Relaxed structures from a DFT study of these cases:
- (2,4-dimethylpentadienyl)(ethylcyclopentadienyl)ruthenium adsorbed on bare C54-TiSi2(001)
- the reaction Ru(EtCp)(dmpd) → Ru(EtCp)* + dmpd* (Ru(EtCp)(dmpd) = (2,4-dimethylpentadienyl)(ethylcyclopentadienyl)ruthenium) on bare C54-TiSi2(001)
- the reaction Ru(EtCp)(dmpd) → C14H19Ru* + H* (by C-H scission; Ru(EtCp)(dmpd) = (2,4-dimethylpentadienyl)(ethylcyclopentadienyl)ruthenium) on bare C54-TiSi2(001)

They can include metastable forms and reference structures, such as a clean host or a free molecule. Learned potentials proposed many of the starting structures, and made any amorphous part.

A slab (C14H20RuSi64Ti32), relaxed in r2SCAN+rVV10 with the first 48 atoms held:
131
Lattice="12.5473 0 0 -1.763 12.492 0 0 0 27.5" pbc="T T F"
Si 4.962 0.254 6
Ti 2.242 0.781 6
Si 12.07 1.307 6
Si 9.447 1.816 6
Ti 6.727 2.342 6
Si 4.008 2.869 6
Si 1.384 3.377 6
Ti 11.212 3.904 6
Si 8.493 4.43 6
Si 5.869 4.939 6
Ti 3.15 5.465 6
Si 0.43 5.992 6
Si 10.354 6.5 6
Ti 7.634 7.027 6
Si 4.915 7.553 6
Si 2.292 8.062 6
Ti -0.428 8.588 6
Si 9.4 9.115 6
Si 6.776 9.623 6
Ti 4.057 10.15 6
Si 1.338 10.676 6
Si -1.286 11.184 6
Ti 8.542 11.711 6
Si 5.822 12.238 6
Ti 0 0 8.127
Si 9.828 0.527 8.127
Si 7.204 1.035 8.127
Ti 4.485 1.562 8.127
Si 1.765 2.088 8.127
Si 11.689 2.596 8.127
Ti 8.97 3.123 8.127
Si 6.25 3.65 8.127
Si 3.627 4.158 8.127
Ti 0.907 4.684 8.127
Si 10.735 5.211 8.127
Si 8.112 5.719 8.127
Ti 5.392 6.246 8.127
Si 2.673 6.773 8.127
Si 0.049 7.281 8.127
Ti 9.877 7.808 8.127
Si 7.158 8.334 8.127
Si 4.534 8.842 8.127
Ti 1.814 9.369 8.127
Si -0.905 9.896 8.127
Si 9.019 10.404 8.127
Ti 6.299 10.93 8.127
Si 3.58 11.457 8.127
Si 0.956 11.965 8.127
Ti 2.675 3.145 10.224
Si 9.87 4.184 10.239
Ti -0.868 6.246 10.237
Si 0.911 8.29 10.248
Si 2.741 10.404 10.243
Si 3.522 0.601 10.296
Si 0.918 1.07 10.272
Si 8.051 2.063 10.283
Si 5.413 2.586 10.254
Si -0.042 3.694 10.285
Ti 7.178 4.69 10.293
Si 4.471 5.192 10.251
Si 1.852 5.693 10.277
Si 8.938 6.8 10.258
Si 6.304 7.308 10.286
Ti 3.603 7.794 10.314
Si 10.828 8.782 10.263
Ti 8.096 9.361 10.262
Si 5.388 9.908 10.318
Ti 0.015 10.935 10.327
Si 9.865 11.461 10.261
Ti 4.499 12.488 10.335
Ti 10.764 1.545 10.421
Si 7.238 11.909 10.356
Ti 10.507 10.139 12.327
Si 5.6 1.309 12.443
Si 3.102 1.981 12.43
Ti 0.408 2.414 12.4
Si 10.261 3.12 12.357
Si 7.725 3.282 12.372
Ti 4.97 3.861 12.37
Si 2.258 4.389 12.404
Ti 9.352 5.496 12.379
Si 6.673 6.103 12.372
Si 4.126 6.32 12.373
Ti 1.427 6.99 12.396
Si 8.725 8.075 12.354
Si 3.093 9.272 12.365
Si 0.594 9.437 12.355
Si 4.933 11.122 12.449
Ti 2.2 11.7 12.365
Si -0.509 12.438 12.404
Ti 8.424 0.738 12.484
Si -0.471 5.05 12.45
Si 11.248 7.436 12.452
Ti 5.878 8.617 12.503
Si 7.893 10.571 12.489
Si 11.326 0.08 12.594
H 5.006 0.26 13.585
Ru 6.422 10.966 14.287
H 6.254 7.869 14.413
C 9.298 0.255 14.522
H 0.697 2.046 14.54
C 10.799 0.317 14.565
C 8.889 1.544 14.871
H 7.858 1.869 14.949
C 5.94 8.839 14.866
H 8.593 8.113 14.975
H 9.558 11.938 14.968
C 11.168 1.632 15.089
C 10.013 2.368 15.224
H 4.944 8.727 15.289
C 0.01 2.069 15.421
H 4.066 10.316 15.392
H 9.951 3.401 15.539
H -0.303 4.216 15.454
C 4.543 11.252 15.632
H 3.884 12.112 15.584
C 6.989 9.325 15.742
C 8.266 8.562 15.917
H 0.483 1.302 16.048
C 0.116 3.432 16.088
H 1.16 3.684 16.279
H 9.07 9.195 16.296
C 5.673 11.396 16.442
C 6.789 10.493 16.49
H 8.108 7.743 16.626
H 6.918 0.94 16.931
H -0.422 3.436 17.038
H 7.628 10.828 17.093
C 7.573 0.144 17.282
H 8.596 0.52 17.311
H 5.508 12.388 18.305

A slab (C14H20RuSi64Ti32), relaxed in r2SCAN+rVV10 with the first 48 atoms held:
131
Lattice="12.5473 0 0 -1.763 12.492 0 0 0 27.5" pbc="T T F"
Si 4.962 0.254 6
Ti 2.242 0.781 6
Si 12.07 1.307 6
Si 9.447 1.816 6
Ti 6.727 2.342 6
Si 4.008 2.869 6
Si 1.384 3.377 6
Ti 11.212 3.904 6
Si 8.493 4.43 6
Si 5.869 4.939 6
Ti 3.15 5.465 6
Si 0.43 5.992 6
Si 10.354 6.5 6
Ti 7.634 7.027 6
Si 4.915 7.553 6
Si 2.292 8.062 6
Ti -0.428 8.588 6
Si 9.4 9.115 6
Si 6.776 9.623 6
Ti 4.057 10.15 6
Si 1.338 10.676 6
Si -1.286 11.184 6
Ti 8.542 11.711 6
Si 5.822 12.238 6
Ti 0 0 8.127
Si 9.828 0.527 8.127
Si 7.204 1.035 8.127
Ti 4.485 1.562 8.127
Si 1.765 2.088 8.127
Si 11.689 2.596 8.127
Ti 8.97 3.123 8.127
Si 6.25 3.65 8.127
Si 3.627 4.158 8.127
Ti 0.907 4.684 8.127
Si 10.735 5.211 8.127
Si 8.112 5.719 8.127
Ti 5.392 6.246 8.127
Si 2.673 6.773 8.127
Si 0.049 7.281 8.127
Ti 9.877 7.808 8.127
Si 7.158 8.334 8.127
Si 4.534 8.842 8.127
Ti 1.814 9.369 8.127
Si -0.905 9.896 8.127
Si 9.019 10.404 8.127
Ti 6.299 10.93 8.127
Si 3.58 11.457 8.127
Si 0.956 11.965 8.127
Si 0.897 1.087 10.246
Ti 2.682 3.129 10.24
Ti -0.87 6.236 10.235
Si 9.88 11.437 10.237
Ti 6.266 0 10.307
Si 3.538 0.586 10.263
Ti 10.76 1.575 10.296
Si 8.057 2.059 10.281
Si 5.422 2.576 10.266
Si -0.046 3.694 10.275
Si 9.89 4.179 10.258
Ti 7.184 4.672 10.29
Si 4.474 5.205 10.264
Si 1.859 5.682 10.288
Si 8.946 6.791 10.268
Si 6.306 7.283 10.283
Si 0.897 8.286 10.253
Si 10.816 8.776 10.291
Ti 8.096 9.373 10.287
Si 5.355 9.943 10.321
Si 2.725 10.38 10.285
Ti 0.023 10.936 10.328
Si 7.227 11.93 10.325
Ti 3.589 7.826 10.396
Si 11.289 0.099 12.309
Ti 2.103 11.726 12.324
Si 5.662 1.344 12.37
Ti 0.373 2.404 12.381
Si 10.216 3.02 12.37
Si 7.684 3.238 12.386
Ti 5.01 3.894 12.404
Si 2.285 4.328 12.443
Si -0.493 5.017 12.428
Ti 9.357 5.474 12.399
Si 6.701 6.068 12.388
Si 4.162 6.322 12.379
Ti 1.389 6.941 12.405
Si 8.724 8.042 12.362
Ti 5.992 8.658 12.411
Si 0.565 9.422 12.352
Ti 10.477 10.162 12.37
Si -0.519 12.476 12.373
Ti 8.521 0.735 12.456
Si 3.102 1.921 12.45
Si 11.262 7.434 12.456
Si 7.799 10.704 12.479
Si 4.769 11.135 12.498
Si 2.989 9.259 12.673
H 5.008 8.404 14.008
H 6.842 8.25 14.206
Ru 6.289 10.923 14.275
C 5.9 8.718 14.611
H 8.854 1.359 14.655
H 1.932 6.202 14.657
C 2.983 9.069 14.723
H 9.564 10.206 14.66
H 11.286 0.265 14.881
H 1.969 9.446 14.882
H 3.724 9.825 14.999
C 8.568 0.404 15.114
H 6.339 0.601 15.329
C 3.17 7.815 15.423
H -1.505 10.911 15.412
C 1.985 6.904 15.518
C 9.968 10.753 15.53
C 7.244 0.064 15.571
H 1.04 7.454 15.556
C 7.744 11.98 15.731
C 9.234 12.079 15.691
C 5.622 8.029 15.856
C 4.362 7.477 16.074
H 7.721 7.902 16.324
H 2.041 6.235 16.379
H 9.819 10.089 16.384
C 5.591 11.406 16.381
C 6.984 11.058 16.474
H 11.334 0.075 16.615
H 4.301 6.684 16.818
C 6.752 7.699 16.785
H 4.778 10.881 16.859
H 7.389 10.238 17.042
H 6.721 6.642 17.062
H 6.699 8.266 17.72

A slab (C14H20RuSi64Ti32, net moment 1.1 μB), relaxed in r2SCAN+rVV10 with the first 48 atoms held:
131
Lattice="12.5473 0 0 -1.763 12.492 0 0 0 27.5" pbc="T T F"
Si 4.962 0.254 6
Ti 2.242 0.781 6
Si 12.07 1.307 6
Si 9.447 1.816 6
Ti 6.727 2.342 6
Si 4.008 2.869 6
Si 1.384 3.377 6
Ti 11.212 3.904 6
Si 8.493 4.43 6
Si 5.869 4.939 6
Ti 3.15 5.465 6
Si 0.43 5.992 6
Si 10.354 6.5 6
Ti 7.634 7.027 6
Si 4.915 7.553 6
Si 2.292 8.062 6
Ti -0.428 8.588 6
Si 9.4 9.115 6
Si 6.776 9.623 6
Ti 4.057 10.15 6
Si 1.338 10.676 6
Si -1.286 11.184 6
Ti 8.542 11.711 6
Si 5.822 12.238 6
Ti 0 0 8.127
Si 9.828 0.527 8.127
Si 7.204 1.035 8.127
Ti 4.485 1.562 8.127
Si 1.765 2.088 8.127
Si 11.689 2.596 8.127
Ti 8.97 3.123 8.127
Si 6.25 3.65 8.127
Si 3.627 4.158 8.127
Ti 0.907 4.684 8.127
Si 10.735 5.211 8.127
Si 8.112 5.719 8.127
Ti 5.392 6.246 8.127
Si 2.673 6.773 8.127
Si 0.049 7.281 8.127
Ti 9.877 7.808 8.127
Si 7.158 8.334 8.127
Si 4.534 8.842 8.127
Ti 1.814 9.369 8.127
Si -0.905 9.896 8.127
Si 9.019 10.404 8.127
Ti 6.299 10.93 8.127
Si 3.58 11.457 8.127
Si 0.956 11.965 8.127
Si 0.898 1.085 10.248
Ti 2.684 3.127 10.24
Ti -0.871 6.236 10.233
Si 9.881 11.435 10.237
Si 3.539 0.585 10.261
Ti 10.76 1.576 10.298
Si 8.059 2.057 10.282
Si 5.422 2.576 10.264
Si -0.044 3.694 10.277
Si 9.888 4.179 10.258
Ti 7.184 4.674 10.298
Si 4.477 5.202 10.257
Si 1.857 5.681 10.284
Si 8.943 6.796 10.266
Si 6.304 7.293 10.277
Si 0.896 8.286 10.251
Si 10.817 8.777 10.292
Ti 8.095 9.373 10.285
Si 5.356 9.936 10.323
Si 2.73 10.381 10.278
Ti 0.027 10.935 10.33
Si 7.229 11.925 10.328
Ti 4.504 12.488 10.313
Ti 3.586 7.826 10.402
Si 11.288 0.097 12.307
Ti 2.109 11.722 12.315
Si 5.659 1.35 12.369
Ti 0.379 2.407 12.384
Si 10.222 3.028 12.374
Si 7.69 3.23 12.39
Ti 5.008 3.894 12.399
Si 2.282 4.327 12.44
Si -0.501 5.023 12.432
Ti 9.356 5.483 12.393
Si 6.69 6.089 12.378
Si 4.143 6.307 12.369
Ti 1.386 6.938 12.398
Si 8.75 8.06 12.359
Ti 5.994 8.655 12.426
Si 0.571 9.417 12.351
Ti 10.487 10.165 12.375
Si -0.515 12.48 12.377
Ti 8.523 0.73 12.457
Si 3.104 1.917 12.453
Si 11.268 7.43 12.458
Si 7.812 10.684 12.488
Si 4.77 11.112 12.5
Si 2.979 9.252 12.718
H 5.007 8.406 14.028
H 6.824 8.223 14.234
Ru 6.302 10.914 14.279
H 8.839 1.369 14.64
C 5.901 8.734 14.624
H 1.893 6.296 14.69
C 2.98 9.103 14.737
H 9.583 10.23 14.683
H 11.28 0.289 14.877
H 1.974 9.496 14.923
H 3.723 9.858 15.012
C 8.56 0.412 15.103
H 6.328 0.594 15.307
H -1.499 10.953 15.441
C 3.161 7.86 15.485
C 7.236 0.066 15.557
C 1.976 6.954 15.583
C 9.974 10.788 15.552
H 1.035 7.505 15.667
C 7.74 12.001 15.727
C 9.229 12.11 15.693
C 5.617 8.069 15.894
C 4.351 7.529 16.132
H 2.054 6.249 16.413
H 7.72 7.95 16.351
H 9.823 10.132 16.411
C 5.589 11.415 16.376
C 6.983 11.075 16.472
H 11.32 0.119 16.613
C 6.754 7.73 16.811
H 4.295 6.743 16.885
H 4.777 10.886 16.854
H 7.392 10.262 17.048
H 6.734 6.667 17.066
H 6.7 8.277 17.758
